* substitutional Cl at the O site in amorphous InGaZnO₄: HSE06 (remark: a learned potential made the glass; not checked against measurements) std. dev. of ΔE_r among sites (O vacancy filling, reactant ½Cl₂, charge state 0 to +1, Fermi level at the CB minimum) 0.65 eV
* N on O's site in amorphous Ga-Zn oxide (Ga:Zn = 5:1): HSE06 (remark: a learned potential made the glass; not checked against measurements, and a related check on crystals missed; the sites that gave a value needn't be typical) std. dev. of ΔE_r among sites (O vacancy filling, reactant ½N₂, charge state +2 to -1, Fermi level at the CB minimum) 0.70 eV
* chlorine substituting for oxygen in amorphous indium gallium oxide with In:Ga = 1:5: DD-PBE0 (remark: a learned potential made the glass; not checked against measurements; the sites that gave a value needn't be typical) std. dev. of ΔE_r among sites (O vacancy filling, reactant ½Cl₂, charge state +2 to +1, Fermi level at the CB minimum) 0.73 eV